Calculated properties

| Compound | Symmetry | System | observed | Theory | Remark | Electron affinity χ [eV] |
|---|---|---|---|---|---|---|
| 3R-tungsten disulfide | - | two-dimensional (2D) nanosheet, 3L | - | PBEsol | doubtful | 3.78 |
| trigonal Ga₂AlAs₃ (11-20) surface | P3m1 | thickness t = 4.1 Å | - | PBEsol | - | 3.72 |
| YbTe | Fm-3m | (001) surface, 12.5 Å film | - | r2SCAN | 4f levels left out | 2.91 |
| SnSO4 | - | sheet | - | PBE0@PBE | - | 2.86 |
| AlIn₅Se₆ | - | two-dimensional (2D) nanosheet | - | PBE+D3 | doubtful | 4.30 |
| rhombohedral CdGePAs (11-20) surface | R3m | thickness t = 4.1 Å | - | PBEsol | - | 4.38 |
| Ge2Si | Pmn21 | (100) surface, 8.0 Å film, hydrogen-capped | - | PW91 | - | 3.25 |
| monoclinic Bi₂SeS₂ | Pm | two-dimensional (2D) nanosheet, 1-layer slab | - | PBE+D3(BJ) | doubtful | 5.28 |
| wurtzite SiGe (10-10) surface | P6₃mc | 13.6-Å-thick slab passivated with hydrogen | - | PBE | - | 3.63 |
| MnP2GeSe6 | - | sheet | - | HSE06 | - | 3.81 |
| Pb5SeTe4 | C2/m | (100) surface, 6.6 Å film | - | vdW-DF-cx | - | 3.89 |
| trigonal Ga₂BSbAs₂ (11-20) surface | P3m1 | thickness t = 5.8 Å | - | r2SCAN | - | 4.90 |
| monoclinic WMoSe₄ | C2/m | two-dimensional (2D) nanosheet, 1-layer slab | - | HSE06@PBE | - | 3.27 |
| CdZnSe2 | P3m1 | (11-20) surface, 10.3 Å film | - | r2SCAN+D3(BJ)-ATM | - | 3.96 |
| SnBiSbTe4 | R3m | sheet, 1 layer | - | LDA | doubtful | 3.92 |
| α-quartz GeO2 | P3221 | (0001) surface, 7.7 Å film | - | HSE06 | - | 5.33 |
| β-silicon nitride (0001) surface | P6₃/m | thickness t = 5.9 Å | Si3N4 (amorphous): electron affinity 2.1 eV | PBE | - | 3.90 |
| monoclinic Bi₂Sb₂Se₃Te₃ | Cm | two-dimensional (2D) nanosheet, 2L | - | PBE+D3(BJ) | doubtful | 5.13 |
| Janus SnSSe | - | two-dimensional (2D) nanosheet, 2L | - | LDA | doubtful | 5.29 |
| chalcopyrite BeSnP₂ (110) surface | - | thickness t = 3.8 Å | - | PBEsol | - | 4.48 |
| InGaN2 | R3m | (11-20) surface, 5.1 Å film | - | PBE | - | 4.56 |
| Sn₅GeS₃Se₃ | - | two-dimensional (2D) nanosheet | - | HSE06 | doubtful: the step to a band edge, which was taken from another method's bands, may not hold here | 3.13 |
| antifluorite sodium telluride (110) surface | - | thickness t = 15.5 Å | - | LDA | - | 3.00 |
| cubic silver oxide (111) surface | - | thickness t = 11.1 Å | - | revTPSS | - | 4.50 |